DFT results

compound & system & functional & remark & result \\
\hline
elementary step Ni(CH$_{2}$CHCH$_{2}$)$_{2}$(ads) → Ni(CH$_{2}$CHCH$_{2}$)(CH$_{2}$CCH$_{2}$)(ads) + H(ads) on SiCl-precovered (8.6 nm⁻²) δ-Ni$_{2}$Si(100) with Ni termination, indexed in the b < a < c setting & slab area 1.05 × 10⁻¹⁴ cm² per cell & r2SCAN+rVV10//rev-vdW-DF2 & this method puts whole depositions too far uphill; the surface itself rearranges; the layer rearranges into a lower form than its reference; an adsorbed state may be short-lived; the layer has a lower arrangement that the search missed & reaction energy at infinite separation of the adsorbed species 1.44 eV \\
elementary step CH$_{2}$OH(ad) → CH$_{2}$(ad) + OH(ad) on HfSi(210) terminated by Si atoms (axis order b < c < a) & - & rev-vdW-DF2 & not checked against measurements & reaction energy at infinite separation of the adsorbed species -1.66 eV \\
CH$_{2}$CHCHCH$_{2}$* → CH$_{2}$CHCCH$_{2}$* + H* on Rh(211) precovered with 5.6 O/nm² & slab area 1.07 × 10⁻¹⁴ cm² per cell & r2SCAN+rVV10//rev-vdW-DF2 & not checked against measurements; the layer rearranges into a higher form than its reference, and a lower one may exist; the search may have missed a lower arrangement of the layer; the slab's lower magnetic state isn't used & reaction energy at infinite separation of the adsorbed species 0.54 eV \\
reaction AlI* + H* → Al* + HI* on Al/Cu-terminated θ-CuAl2(101) & - & RPBE//rev-vdW-DF2 & this method puts whole depositions too far uphill & reaction energy at infinite separation of the adsorbed species 1.62 eV \\
AlH(N(CH$_{3}$)$_{2}$)2* → AlH(N(CH$_{3}$)$_{2}$)* + N(CH$_{3}$)$_{2}$* step on RuAl(110) (Al/Ru termination) & - & rev-vdW-DF2 & this method puts whole depositions too far uphill & reaction energy at infinite separation of the adsorbed species 0.34 eV \\
the reaction H2O* + O* → 2 OH* on Al/Rh-terminated RhAl(110) precovered with 8.9 O per nm² & 1.01 nm² cell & optB88-vdW//rev-vdW-DF2 & not checked against measurements; the surface itself rearranges; the layer rearranges into a higher form than its reference, and a lower one may exist; may include a further rebuilding of the surface & reaction energy at infinite separation of the adsorbed species -0.19 eV \\
reaction SiBr* + H* → HBr* + Si* on W(110) & - & rev-vdW-DF2 & not checked against measurements & reaction energy at infinite separation of the adsorbed species 1.63 eV \\
decomposition of CoCl$_{2}$* to CoCl* + Cl* over Al/Co-terminated CoAl(110) in the presence of coadsorbed C$_{2}$H$_{5}$ (5.5 nm⁻²) & slab area 0.91 × 10⁻¹⁴ cm² per cell & r2SCAN+rVV10//rev-vdW-DF2 & this method puts whole depositions too far uphill; the energy of spin polarization is rev-vdW-DF2's; the layer rearranges into a higher form than its reference, and a lower one may exist; the program warned about an electronic state; the search may have missed a lower arrangement of the layer; the slab's lower magnetic state isn't used; may be off by tenths of an eV, from the treatment of spin & reaction energy at infinite separation of the adsorbed species -1.05 eV \\
α-cristobalite SiO2(101) with 4.9 single silanols per nm² & reaction O-SiH2(NEt2)* + O3 → O-SiH2(NEtCHMe-OOOH)* (oxidant's insertion; following O-H* + SiH2(NEt2)2 → O-SiH2(NEt2)* + HNEt2; the grafted Si is bonded to one O of the surface), 1.63 nm² cell & HSE06-D3(BJ)//r2SCAN+rVV10 & not checked against measurements & best-site reaction energy, separated reactants to product (best of the sites found) -2.49 eV \\
the reaction Ti(CH3)2Cp2* → Ti(CH3)2(Cp)* + (Cp)* on Si-terminated TiSi(210) (axes b < c < a) & - & optB88-vdW//rev-vdW-DF2 & this method puts whole depositions too far uphill & reaction energy at infinite separation of the adsorbed species -1.07 eV \\
cleavage of AlH(CH$_{3}$)$_{2}$I* into Al(CH$_{3}$)$_{2}$I* and H* on Al/Cu-terminated η2-CuAl(001) (setting with b shortest and a longest) & - & RPBE//rev-vdW-DF2 & this method puts whole depositions too far uphill & reaction energy at infinite separation of the adsorbed species 0.14 eV \\
MoF$_{6}$* + SiCl$_{3}$* → MoF$_{5}$* + SiCl$_{3}$F* over the Si-terminated (10-11) surface of the hexagonal polymorph of MoSi$_{2}$ & - & rev-vdW-DF2 & this method puts whole depositions too far uphill; the surface itself rearranges & reaction energy at infinite separation of the adsorbed species -0.67 eV \\
(110)-oriented germanium in which every top surface atom carries one H atom & etch step (*Ge)(*GeH)2GeH + F2(g) → (*Ge)(*GeH)2GeF + HF(g) (F2 replacing H), simulation box with 1.36 nm² in-plane area & HSE06-D3(BJ)//r2SCAN+rVV10 & not checked against measurements & overall reaction energy (isolated reactants to isolated products) -6.06 eV \\
the reaction CH3CH2CH2CH3* → CH3CH2CH2CH2* + H* on Al-terminated Ni2Al3(10-11) & - & RPBE//rev-vdW-DF2 & not checked against measurements & reaction energy at infinite separation of the adsorbed species -0.20 eV \\
(100) silicon with a 2×1 dimer reconstruction and every dimer atom singly H-terminated & etch step (*Si)2(*SiH)Si(NH2) + HCl(g) → (*Si)2SiCl(NH2) + *SiH2 (HCl breaking the Si-Si dimer bond), simulation box with 1.18 nm² in-plane area & HSE06-D3(BJ)//r2SCAN+rVV10 & not checked against measurements & reaction energy ΔE$_{r}$ (product relative to isolated reactants) -1.01 eV \\
HfSiO$_{4}$ (amorphous) & reaction Hf-O + H2S → Hf-SH + H-O of one molecule with one Hf-O bond, for cleavage of one 2.09 Å bond selected for a low transition-state energy, where the attacked Hf has 6 O neighbors and the departing O has 3 Hf neighbors, with angles of 97° and 151° to the bond at that O & rev-vdW-DF2 on r2SCAN+rVV10 geometries & the same calculation in r2SCAN+rVV10 missed its lab check on reaction energies; a learned potential made the glass; other bonds change too; the search is unsure in glasses with a metal; the attacked bond doesn't fully break & overall reaction energy from the free gas molecule and guest-free glass to the product (negative if downhill) -0.15 eV \\
TeO$_{2}$ (amorphous) & reaction Te-O + HF → Te-F + H-O of one molecule with one Te-O bond, min. found across such bonds & PBE0-D3(BJ) on r2SCAN+rVV10 geometries & the same calculation in r2SCAN+rVV10 missed its lab check on reaction energies; a learned potential made the glass; the attacked bond doesn't fully break & overall reaction energy from the free gas molecule and guest-free glass to the product (negative if downhill) -1.10 eV \\
reaction Ni(CH2CHCH2)* + H* → Ni* + CH3CHCH2* on Ni/Si-terminated NiSi(010) (axes b < a < c) & - & RPBE//rev-vdW-DF2 & this method puts whole depositions too far uphill & reaction energy at infinite separation of the adsorbed species -0.34 eV \\
bond scission N$_{2}$H$_{4}$* → NH$_{2}$NH* + H* on Mo(110) bearing 1.1 coadsorbed toluene per nm² & slab area 1.75 × 10⁻¹⁴ cm² per cell & optB88-vdW//rev-vdW-DF2 & not checked against measurements & reaction energy at infinite separation of the adsorbed species -1.32 eV \\
the reaction C2H2* → 2 CH* on Si-terminated ZrSi2(021) (axes c < a < b) & - & r2SCAN+rVV10//rev-vdW-DF2 & not checked against measurements & reaction energy at infinite separation of the adsorbed species -0.70 eV \\
otherwise H-terminated 3C-SiC(001)-(2×1) surface & reaction SiCl2(g) → SiCl2* (addition to dangling bonds; the Si atom bridges the two sites) at the two atoms of one dimer (bare Si and bare Si), slab model with a 1.52 nm² lateral cell & HSE06-D3(BJ)//r2SCAN+rVV10 & not checked against measurements & ΔE$_{rxn}$ from the separated reactants to the product -3.06 eV \\
the reaction Si2H6* → SiH3SiH2* + H* on Ir(211) precovered with 12.8 F per nm² & 1.09 nm² cell & r2SCAN+rVV10//rev-vdW-DF2 & not checked against measurements; the layer rearranges into a higher form than its reference, and a lower one may exist; a pose with a barely broken bond is lower; an adsorbed state may be short-lived; it may split as it lands; an adsorbate has partly split & reaction energy at infinite separation of the adsorbed species -1.75 eV \\
dissociation of adsorbed Al(C$_{2}$H$_{5}$)$_{2}$F into adsorbed Al(C$_{2}$H$_{5}$)F and C$_{2}$H$_{5}$ on the Al-terminated NiAl(100) surface & - & optB88-vdW//rev-vdW-DF2 & this method puts whole depositions too far uphill & reaction energy at infinite separation of the adsorbed species -0.59 eV \\
fluorinated bixbyite Y2O3(111), with 3.1 F per nm² & ligand transfer F* + TiCl4 → Cl* + TiFCl3, which hands Cl to a top Y atom (originally bonded to 3 O and 3 F), 1.94 nm² cell & HSE06-D3(BJ)//r2SCAN+rVV10 & not checked against measurements; the ligand ends on another atom & overall reaction energy, separated reactants to separated products -0.72 eV \\